r2SCAN+rVV10 run on H-covered Ge(001)-2×1, reaction SiCl4(g) + H* → SiCl3* + HCl(g) (exchange with a surface group; the two bonds swap partners) at a surface Ge atom, 2.56 nm² cell finished: d(Si-Ge) of the new bond, product = 2.37 angstrom